1. CoCp2 adsorbed on amorphous HfO2 with 6.7 F per nm², molecular adsorption, coverage 0.84 nm⁻²: rev-vdW-DF2//r2SCAN+rVV10 (remark: not checked against measurements; one small patch, and a learned potential made the glass; the surface is metastable, as it has a lower form) adsorption energy, defined as E(adsorbate/surface) − E(surface) − E(free adsorbate) -0.96 eV
2. Rh(acac)(cod) adsorbed on Rh(111) precovered with 4.5 C2H5 per nm², 1.57 nm² cell, acac: acetylacetonate, cod: 1,5-cyclooctadiene: optB88-vdW//rev-vdW-DF2 (remark: the same calculation in rev-vdW-DF2 missed its lab check on clean surfaces) energy of adsorption (negative = exothermic) -1.08 eV
3. TaI5 adsorbed on Si-terminated TaSi2(10-12) precovered with 6.5 I per nm², 1.53 nm² cell: optB88-vdW//rev-vdW-DF2 (remark: the same calculation in rev-vdW-DF2 missed its lab check on clean surfaces; the surface itself rearranges; an adsorbed state may be short-lived; it may split as it lands; the search may have missed a lower arrangement of the layer) energy of adsorption (negative = exothermic) -0.94 eV
4. BCl3 adsorbed on bare monoclinic ZrO2(001), coverage 0.93 per nm², intact: RPBE-D3//r2SCAN+rVV10 (remark: not checked against measurements; the surface is metastable, as it has a lower form; at best metastable, as a reacted form is lower in r2SCAN+rVV10; a bond of the surface opens) adsorption energy, defined as E(adsorbate/surface) − E(surface) − E(free adsorbate) -2.15 eV
5. O3 adsorbed on Ru(0001) precovered with 2.0 tmm per nm², 1.02 nm² cell, tmm: trimethylenemethane: r2SCAN+rVV10//rev-vdW-DF2 (remark: the same calculation in rev-vdW-DF2 missed its lab check on clean surfaces; an adsorbed state may be short-lived; it may split as it lands) energy of adsorption (negative = exothermic) -3.55 eV
6. Sc(Me-amd)Cp2 adsorbed on Al/Sc-terminated Al3Sc(111) precovered with 6.9 CH3 per nm², 2.03 nm² cell, Me-amd: N,N'-dimethylacetamidinate: optB88-vdW//rev-vdW-DF2 (remark: the same calculation in rev-vdW-DF2 missed its lab check on clean surfaces) energy of adsorption (negative = exothermic) -0.94 eV
7. SiH2(NHtBu)2 adsorbed on a free monolayer of WS2, molecular adsorption, coverage 0.72 nm⁻²: RPBE-D3//r2SCAN+rVV10 (remark: not checked against measurements) adsorption energy, defined as E(adsorbate/surface) − E(surface) − E(free adsorbate) -0.75 eV
8. CH4 on a GaN(10-10) slab terminated by one OH per top Ga atom and one H per top N atom, molecular adsorption, coverage 1.01 nm⁻²: HSE06-D3//r2SCAN+rVV10 (remark: not checked against measurements) adsorption energy, defined as E(adsorbate/surface) − E(surface) − E(free adsorbate) -0.20 eV
9. Ru(EtCp)2 adsorbed on chlorinated rutile TiO2(110), with 2.6 terminal Cl and 2.6 bridging Cl per nm², molecular adsorption, coverage 0.87 nm⁻²: r2SCAN+rVV10 (remark: not checked against measurements; the gap nearly closes, so it's sensitive to the cell and method; depends on the slab's thickness) adsorption energy, defined as E(adsorbate/surface) − E(surface) − E(free adsorbate) -1.14 eV
10. Ge(100)-(2×1) with one Cl on each dimer atom and adsorbed N2H4, molecular adsorption, coverage 0.78 nm⁻²: HSE06-D3//r2SCAN+rVV10 (remark: not checked against measurements) adsorption energy, defined as E(adsorbate/surface) − E(surface) − E(free adsorbate) -0.59 eV
11. cyclo[CH2CH2CH2CH2CH2]* on Al-terminated NiAl(100): r2SCAN+rVV10//rev-vdW-DF2 (remark: the same calculation in rev-vdW-DF2 missed its lab check) energy of adsorption (negative = exothermic) -0.39 eV, ΔE_form (ref. CH4(g) and H2(g)) 3.54 eV
12. SiMe3(NMe2) adsorbed on β-Si3N4(10-10) with 4.5 NH2 and 4.5 NH per nm², coverage 0.76 per nm², intact: HSE06-D3//r2SCAN+rVV10 (remark: not checked against measurements) adsorption energy, defined as E(adsorbate/surface) − E(surface) − E(free adsorbate) -0.80 eV